Crystal & Symmetry & Theory & Remark & Energy relative to the composition-weighted average of SnHfBr6 and GeHfBr6 in their C2/m forms [meV per atom] \\
\hline
SnGeHf2Br12 & C2/m & GGA-PBEsol & doubtful: it includes the strain energy of another functional's geometry & 0.678 \\